First-principles data

| crystal | space group | system | method | remark | result |
|---|---|---|---|---|---|
| Fe2Te3O12 | P21/c | - | r2SCAN meta-GGA | not the ground state; without LO-TO splitting | highest phonon wavenumber at q = 0 (without LO–TO splitting) 898 cm⁻¹ |
| orthorhombic CrNb3N3 | Immm, #71 | - | DFT (PBEsol) | - | net magnetization 0.07 μB/atom |
| rhombohedral InKBr3 | R3, #146 | at the lattice parameters of KInCl3 | WC | - | conduction-band effective mass 0.31 m0 |
| GeSb2Te4 | - | atomically thin sheet, uniaxial Δa/a0 = +2%, with a the shortest lattice vector | HSE06@PBE | doubtful | conduction band minimum below the vacuum level 4.64 eV |
| Sc8TeO3 | I4mm | - | r2SCAN meta-GGA | - | mass density 3.828 g/cm^3; average nearest-neighbour interatomic distance 2.449 Å; a-axis length 4.437 Å; c 23.58 Å; ⟨d⟩ from the O site to its 6 NNs 2.296 Å |
| tetragonal Ir4FeLa2Ge3 | P-4m2, #115 | - | PBEsol+SOC | not the ground state | net magnetization 0.24 μB/atom |
| hexagonal La2RbKO4 | P-6m2, #187 | - | DFT (PBEsol) | - | elastic Debye temperature θD 317.9 K |
| TaTiW4 | C2/m | +1.6% uniaxial strain along [010] | EAM (force field) | - | average volume per atom 16.5 Å3/atom |